Computed values

formula & symmetry & system & functional & remark & result \\
\hline
GdO(100) & Fm-3m & - & r2SCAN & - & E_vac − E_F 2.79 eV \\
OsTcV2(211) & Fm-3m & - & r2SCAN & - & E_vac − E_F 4.14 eV \\
Nb5Cr3Se20(20-3) & Pm & - & r2SCAN+rVV10 & - & surface formation energy 0.27 J/m² \\
Ga2Ti3C2 & R-3m & - & r2SCAN & - & total magnetic moment per atom 0.00 μB/atom \\
Nb8LuGd7O32 & C2 & - & r2SCAN & - & calculated E_gap 4.13 eV \\
SnCaSe2 & R-3m & - & r2SCAN & - & mass density 4.84 g cm⁻³; energy relative to competing phases 72 meV per atom; cohesion energy 3.92 eV per atom \\
Al2Te2Se & Cc & - & r2SCAN & - & elastic shear modulus 18 GPa; tensile modulus 45 GPa \\
RbSeS4 & P-1 & - & r2SCAN+rVV10 & - & mean atomic volume 27.9 Å^3/atom \\
ZrNi3Ge2 & C2/m & - & PBEsol & - & mean atomic volume 13.7 Å^3/atom \\
HfPd & Pm-3m & (211) surface & LDA & - & E_vac − E_F 4.01 eV \\
BeCdSe2 & I-42d & - & G0W0@r2SCAN (with r2SCAN's spin-orbit coupling added) & - & calculated lowest direct energy gap at the G0W0 level including spin–orbit interaction 3.14 eV; calculated difference between the direct and fundamental band gaps (G0W0+SOC) 0.00 eV \\
Sc4GaTe3 & P2/c & - & r2SCAN+rVV10 & - & total magnetic moment per atom 0.00 μB/atom \\
GaAg2BS4 & I-4 & - & r2SCAN+rVV10 & - & mass density 4.76 g cm⁻³; energy relative to competing phases 10 meV per atom; cohesion energy 3.98 eV per atom \\
Zn2SiO4-IV & - & Na in an interstitial position & a hydrogen-like model (on r2SCAN's band mass) & a hydrogen-like estimate & donor ionization energy 0.08 eV; deepest defect level measured from the nearest band edge 0.08 eV \\
InVRu2 & Fm-3m & - & r2SCAN & - & total magnetic moment per atom 0.00 μB/atom \\
SnPt2Sr2 & Fdd2 & neutral Sr vacancy & r2SCAN & - & vacancy-induced change in total magnetic moment 0.00 Bohr magnetons \\